Computed values

tetragonal HfTiS₄ (space group P4̄m2), at 8 GPa by DFT (PBE) => lattice parameter along the a axis 4.219 Å, length of lattice vector c 6.101 Å, calculated density 5.423 g/cm^3, average nearest-neighbor distance 2.449 Å, shortest center-to-vertex distance in the Hf coordination polyhedron 2.480 Å, distance from hafnium to the furthest atom in its first coordination sphere 2.480 Å
tetragonal Nb₃MoCo₈ (space group P4̄m2), at 3 GPa by DFT (PBE) => lattice parameter along the a axis 4.721 Å, length of lattice vector c 6.678 Å, calculated density 9.438 g/cm^3, average nearest-neighbor distance 2.475 Å, shortest center-to-vertex distance in the Nb coordination polyhedron 2.696 Å, distance from niobium to the furthest atom in its first coordination sphere 2.937 Å
monoclinic Na₂Ti₈CrO₁₉ (space group C2/m) by PBE+U => lattice parameter along the a axis 12.31 Å, unit-cell parameter b 3.780 Å, length of lattice vector c 15.79 Å, β angle of the conventional unit cell 104.0 degrees
hexagonal Co₉Ni₃Zn₂P₇ (space group P6̄) by DFT (PBE) => lattice parameter along the a axis 9.125 Å, length of lattice vector c 3.345 Å